{"compound": "GaEt3 adsorbed on Ru(0001), with a quarter layer of O in hcp hollows (2×2)", "system": "coverage 0.99 per nm², reacted: split into GaC4H10 (on Ru) and C2H5 (on Ru), 1 Ga-C bond opened", "method": "rev-vdW-DF2", "remark": "not checked against measurements; other products may be lower", "reactive adsorption energy from the gas (negative if exothermic) [eV]": -2.19}
{"compound": "quartz (SiO₂)", "space_group": "P3₂21, No. 154", "system": "Irᵢ defect, total magnetic moment 0 μB for q = -1 and 1 μB for q = -2, metastable configuration at q = -1", "method": "HSE06", "remark": "such energies were too low in their lab check", "vertical emission energy if radiative (electron capture at charge -1) [eV]": 0.12, "vertical photoionization energy (electron release from charge -2) [eV]": 3.05, "vertical emission energy if radiative (hole capture at charge -2) [eV]": 4.77, "vertical photoionization energy (hole release from charge -1) [eV]": 7.71}
{"compound": "CrB-type ZrAl", "space_group": "Cmcm, No. 63", "system": "r2SCAN-optimized geometry with lattice parameters a < c < b", "method": "HSE06", "product ρλ of resistivity and mean free path (constant mean free path, along a) [×10⁻¹⁶ Ω m²]": 7.31, "product ρλ of resistivity and mean free path (constant mean free path, along b) [×10⁻¹⁶ Ω m²]": 23.3, "product ρλ of resistivity and mean free path (constant mean free path, along c) [×10⁻¹⁶ Ω m²]": 21.5, "product ρλ of resistivity and mean free path (constant mean free path, from the conductivity's mean over directions) [×10⁻¹⁶ Ω m²]": 13.3}
{"compound": "a-InGaZnO₄ (cooling rate 270 K/ps)", "system": "Ga atom (bonded to 5 O; 2.44 Å from the defect) at interstitial H (charge +1; as a hydroxyl; nearest metals Ga at 2.4 Å, Zn at 2.5 Å, Zn at 2.6 Å, In at 2.9 Å and Zn at 2.9 Å)", "method": "r²SCAN", "remark": "such values missed their lab check; a learned potential made the glass; includes a lasting rearrangement of the glass", "quadrupole coupling C_Q of ⁷¹Ga [MHz]": 22.0, "field-gradient asymmetry η": 0.04}
{"compound": "gaseous HfEt(NMe2)", "system": "name: (dimethylamido)(ethyl)hafnium", "method": "ωB97M-V//ωB97X-D3(BJ)", "remark": "the spin-orbit correction may lower a closed shell slightly too much", "ground-state spin multiplicity": 1}
{"compound": "gaseous IrBr2⁺", "system": "quintet, cation of: iridium dibromide", "method": "r2SCAN-D4//ωB97X-D3(BJ)", "remark": "the singlet is spin-contaminated, so the true gap may differ much; a ground state's spin is unsure", "electronic energy of the singlet relative to the quintet [eV]": 0.36}
{"compound": "*AlBrCl₃ → *AlCl₃ + *Br on the Al/Sc-terminated Al₃Sc(111) facet", "method": "rev-vdW-DF2", "remark": "this method puts whole depositions too far uphill", "reaction energy (each species adsorbed separately) [eV]": -0.69}
{"compound": "clean (100)-oriented MgO surface", "system": "F atom (bonded to 2 Mg of the surface) of reacted F2 (split into 2 × F (on Mg)), surface coverage 0.71 nm⁻²", "method": "HSE06 ΔSCF on r2SCAN+rVV10 geometries", "remark": "its lab check passed, but had no case like this; other products may be lower", "core-level F 1s binding energy (from the vacuum level of the adsorbate-free surface, calibrated to one measured line) [eV]": 687.75}
{"compound": "hexagonal ZnO (P63mc) with Be substituting for 2.78% of the Zn atoms (1.2×10²¹ cm⁻³)", "system": "periodic dopants in the neutral charge state, lattice vectors of the r2SCAN-relaxed undoped host, spin-orbit effects omitted", "method": "LAK on r2SCAN geometries", "remark": "not checked against measurements", "dopant scattering potential for electrons (rms matrix element times cell volume, between states 0.60 Å⁻¹ apart and 1.05 eV from the band edge) [eV Å³]": 37}
{"compound": "the reaction NH2* → NH* + H* on Al-terminated θ-CuAl2(001)", "method": "optB88-vdW//rev-vdW-DF2", "remark": "the same calculation in rev-vdW-DF2 missed its lab check", "activation barrier from the adsorbed reactant [eV]": 1.17}
{"compound": "reaction 23 Mo(s) + Mo(CH2CHCHCH2)3(g) → 12 Mo2C(s) + 9 H2(g)", "method": "optB88-vdW//rev-vdW-DF2", "remark": "this method missed its lab check, putting depositions too far uphill", "electronic reaction energy [eV]": -7.61, "reaction free energy with each gas at 1 bar (200 °C) [eV]": -14.26, "reaction free energy with each gas at 1 bar (300 °C) [eV]": -15.19, "reaction free energy with each gas at 1 bar (400 °C) [eV]": -16.16}
{"compound": "the aqueous cleavage of the Si-O bond of Si(OH)3-OTi(OH)3 (a cluster model of a silicate of Ti) by H3PO4", "system": "3 further explicit waters, etchant at 1 mol/L, associative path", "method": "ωB97M-V/SMD//B3LYP-D4", "remark": "this method missed its lab check; includes the metal's uptake of water; the metal may hold too few waters; forms with a further bridge, which can be much lower, were left out", "Gibbs energy of the reactant complex relative to the separated reactants (25 °C) [kJ/mol]": 15.7, "Gibbs energy of the first transition state relative to the separated reactants (Si-O forms, 25 °C) [kJ/mol]": 63.3, "Gibbs energy of the first intermediate relative to the separated reactants (adduct, 25 °C) [kJ/mol]": 51.7, "Gibbs energy of the second transition state relative to the separated reactants (H transfer, 25 °C) [kJ/mol]": 74.3, "Gibbs energy of the second intermediate relative to the separated reactants (adduct, 25 °C) [kJ/mol]": 55.5, "Gibbs energy of the third transition state relative to the separated reactants (Si-O breaks and H transfer, 25 °C) [kJ/mol]": 73.1}